Sc_i in zircon-type scandium orthovanadate in I4_1/amd, #141 (at the chemical potential limit most favorable to the defect) was studied in r²SCAN with HSE06 band edges (remark: further charges may be stable), where its formation energy with the Fermi level at midgap equals 0.74 eV.
Th2Fe17 in R-3m, #166 was studied in r²SCAN + spin-orbit coupling, where its μ_orb of Th (spins ∥ c) equals -0.066 μB and its Th orbital moment for magnetization along the a axis equals -0.069 μB.
Within r²SCAN, FeNiIr2 in I4/mmm, #139 is found to have an EFG tensor eigenvalue Vzz for Ir of 10.8 ×10²¹ V/m², an asymmetry parameter of the electric field gradient at Ir of 0.22, a magnitude of CQ(Ir) of 213 MHz and a frequency of the uppermost Ir NQR line of 107 MHz.
Within r²SCAN+rVV10, the interface between W (110) and rock salt-structured TiC (110) is found to have a work of separation of 5.02 J/m2, a work of adhesion (capped at twice the metal surface energy) of 5.02 J/m2 and an angle of contact of 73 °.
Fm-3m PbS(110) on Pnma YAlO3(100) was studied in r²SCAN+rVV10 with HSE06 band edges (remark: this method missed its lab check), where its Ec(film) - Ec(substrate) equals -3.81 eV.
V4Pt5Zn in P4/mmm, #123 was studied in r²SCAN + spin-orbit coupling, where its magnetocrystalline anisotropy energy per unit volume equals -1.90 MJ/m³ and its magnetic anisotropy energy (MAE) equals -0.42 meV per magnetic atom.
MnNiGe in P4/nmm, #129 was studied in r²SCAN + spin-orbit coupling, where its magnetocrystalline anisotropy energy per unit volume equals -0.11 MJ/m³ and its magnetic anisotropy energy (MAE) equals -0.029 meV per magnetic atom.
Within r²SCAN+U+rVV10, Rb6Co3Cl14 in P1, #1 is found to have an average QTAIM atomic volume of Rb of 27.3 Å3, an average QTAIM atomic volume of Co of 11.2 Å3 and an average QTAIM atomic volume of Cl of 33.9 Å3.
Mobile electrons in BiInS2 in C2/c, #15 was studied in r²SCAN + spin-orbit coupling (remark: The undoped crystal's own electrons and holes change the coefficient by 10 μV/K or more up to 10²¹ per cm³ at 300 K, up to 10²¹ at 600 K and up to 10²¹ at 900 K, and the second set's often at heavier doping and lower temperature too. Those values hang on the overlap, and on giving electrons and holes the same relaxation time. r2SCAN can close a real gap. HSE06 gives these bands no gap), where its S at carrier concentration 1e+21 cm⁻³ and T = 600 K equals -1 μV/K.
Within HSE, Dy3AlC in Pm-3m is found to have an intrinsic S at room temperature (DOS scattering model) of 10 μV/K, an intrinsic S at T = 600 K (DOS scattering model) of 0 μV/K and an intrinsic S at T = 900 K (DOS scattering model) of -15 μV/K.
Within HSE, Bi_La in LaAlO3 glass (mean value for the sites sampled) (remark: this method failed its lab check; a learned potential made the glass; only 1 of 6 sites gave a value) is found to have a U_eff = E(q+1) + E(q−1) − 2E(q) at q = +1 of -0.59 eV.
Cs2RbMnH6 in I4/mmm was studied in r²SCAN, where its E_hull equals 28 meV per atom, its cohesion energy equals 2.15 eV per atom, its total DOS at the Fermi energy equals 0.017 per eV per atom, its bare linear specific-heat coefficient γb equals 0.4 mJ/(mol K²) and its mass density equals 3.58 g/cm^3.
V2Ni3Ru in Cmmm, #65 was studied in r²SCAN + spin-orbit coupling, where its magnetocrystalline anisotropy energy per unit volume equals 0.025 MJ/m³ and its magnetic anisotropy energy (MAE) equals 0.0037 meV per magnetic atom.
Al_Si in low-barium disilicate was studied in r²SCAN with HSE06 band edges, where its E(+1/0) - E_VBM equals 0.24 eV.
Interstitial Sc in Sc6MoO12 in R-3 was studied in r²SCAN with HSE06 band edges (remark: further charges may be stable), where its E_CBM - E(+2/+1) equals 0.31 eV.
Within r²SCAN, CaCuP4O12 in C2/c, #15 (calculated at 300 K) is found to have a lattice thermal conductivity of 1.9 W/(m·K), a lattice contribution to thermal conductivity in the isotopically pure limit of 1.9 W/(m·K), a lattice contribution to the thermal conductivity with 100 nm grains of 1.6 W/(m·K), a phononic thermal diffusivity of 0.91 mm²/s and a heat-capacity-weighted anharmonic linewidth-to-frequency ratio in percent of 2.4.